SiHN(C(CH3)(NCH3))(CH3)* + H* formation from SiH2N(C(CH3)(NCH3))(CH3)* on (100)-oriented, Co/Si-terminated CoSi was studied in rev-vdW-DF2, where its Si-H distance in the transition state (breaking bond) equals 2.39 Å, its magnitude of the transition state's imaginary frequency (rigid slab) equals 251 cm-1, its net Bader charge on the adsorbate in the transition state equals -0.35 e and its zero-point correction to the forward barrier equals -0.08 eV.
Within r2SCAN+rVV10, the reaction HfCp(NMe2)3 → C11H22HfN3* + H* (by C-H scission; HfCp(NMe2)3 = (cyclopentadienyl)tris(dimethylamido)hafnium) at a full inhibitor layer of iodoethane (bound by EtI → C2H4* + I* + ½ H2; 2.7 per nm²) on bare W(110) surface (1.48 nm² cell) (remark: an unconfirmed saddle; the inhibitors move aside, over an unknown barrier) is found to have a Bader charge of the reacting W atom at the transition state of 0.18 e, a Bader charge of the reacting C atom at the transition state of 0.57 e and a Bader charge of the reacting H atom at the transition state of -0.44 e.
gaseous ZrCl3Br (name: bromotrichlorozirconium) was studied in r2SCAN-D4//ωB97X-D3(BJ), where its vertical ionization energy equals 10.77 eV.
Within ωB97X-D3(BJ), gaseous Mo(allyl)(CO)⁻ (triplet, anion of: (allyl)(carbonyl)molybdenum) (remark: a ground state's spin is unsure) is found to have a zero-point energy of 2.107 eV.
Within r²SCAN, an O atom (bonded to 1 In, 1 Ga and 1 Zn; 3.51 Å from the defect) at interstitial H (charge -1; as a hydroxyl; nearest metals Zn at 2.3 Å, Zn at 2.6 Å, Zn at 2.6 Å, In at 2.7 Å and Ga at 3.0 Å) in amorphous In-Ga-Zn oxide (In:Ga:Zn = 5:1:3) (remark: not checked against measurements; a learned potential made the glass; it may ionize in a larger cell; metals trap two of the electrons, and in HSE06 such forms are almost never as stable as charge +1; without the cell's charged background, about 0.2 eV higher per unit of positive charge; with the core hole its sign may differ) is found to have an initial-state O 1s binding-energy shift (relative to its element's mean in the defect-free film) of 0.07 eV and an initial-state O 1s binding-energy shift (relative to the same atom without the defect) of 0.07 eV.
The reaction O-H* + MoCl5 → O-MoCl4* + HCl at a full inhibitor layer of butylphosphonic acid (bound by BuPO3H2 + OH* → PC4H10O3* + H2O; 3.4 per nm²) on a-SiO2 (4.1 OH/nm²) (1.45 nm² cell, gas at 10 Pa) was studied in transition-state theory on rev-vdW-DF2//r2SCAN+rVV10 (remark: not checked against measurements; a higher saddle may lie on the way; from a constrained structure, not a true saddle; one patch of a glass that a learned potential made; the slab has a lower form; with estimated vibrations), where its log10 of the rate constant of the reaction from the adsorbed state in s⁻¹ (400 °C) equals -9.3.
Within RPBE//rev-vdW-DF2, CH3CHCHC on Si-terminated NbSi2(10-12) (remark: the same calculation in rev-vdW-DF2 missed its lab check) is found to have a formation energy (against CH4(g) and H2(g)) of 4.38 eV.
Within r2SCAN+rVV10, the reaction Si-O + HCl → Si-Cl + H-O of one molecule with one Si-O bond in OSG network (SiCOH) of composition Si32C16O48H32 whose bridging units are 25% CH2 (at one 1.63 Å bond picked for a low transition state, with the attacked Si bonded to 2 O and 2 C, and the leaving O to 2 Si at an angle of 134° to the bond, at the transition state) (remark: the glass is a bond-switching model; the attacked bond doesn't fully break) is found to have an imaginary wavenumber with the rest of the glass held still of 146 cm-1, a distance from the attacked Si to the leaving O of 1.83 Å, a distance from the attacked Si to the molecule's Cl of 2.52 Å, a distance from the molecule's Cl to the transferred H of 2.85 Å and a distance from the leaving O to the transferred H of 0.97 Å.